Simulation summary

GaHgCdCsSe$_{4}$ (space group C2, #5)
functional: r²SCAN+D4
remark: doubtful: it includes the strain energy of another functional's geometry
formation energy referenced to the I222 phases of CsHg$_{2}$GaSe$_{4}$ and CsCd$_{2}$GaSe$_{4}$: 11.27 meV per atom

Mo$_{3}$TiNb$_{2}$ (space group Cmm2, #35)
functional: PBEsol+DMFT
maximum PM-phase persistent d-shell moment: 0.239 μ_B
largest instantaneous d-shell magnetic moment: 1.758 μ_B
quasiparticle mass renormalisation: 1.148